PBE+D4 run on Hg2SeTe (Pmc21), (110) surface, 7.7 Å film (remark: doubtful: it includes the strain energy of another functional's geometry) finished: surface energy γ = 0.23 J/m²
DFT-PBEsol run on PtNiGeSi(100) slab (Pmn21, no. 31), 10.7 Å slab finished: surface energy γ = 1.71 J/m²
rSCAN run on NaYS2(11-20) slab (R-3m, no. 166), 3.9 Å slab (remark: doubtful: it includes the strain energy of another functional's geometry) finished: surface energy γ = 0.75 J/m²
DFT-PBE run on NbP (I41md), (110) surface, 8.2 Å film finished: surface energy γ = 2.15 J/m²
DFT-r2SCAN run on TiVO4(100) slab (P-421m, no. 113), 6.8 Å slab (remark: doubtful: it includes the strain energy of another functional's geometry) finished: surface energy γ = 0.87 J/m²
DFT-PBEsol run on CaMgSi (Pnma), (010) surface, 8.8 Å film finished: surface energy γ = 1.07 J/m²
DFT-PBE run on Zr2Zn(100) slab (I4/mmm, no. 139), 6.6 Å slab finished: surface energy γ = 1.68 J/m²
DFT-PBEsol run on SrZn2Sb2(11-20) slab (P-3m1, no. 164), 6.7 Å slab finished: surface energy γ = 0.54 J/m²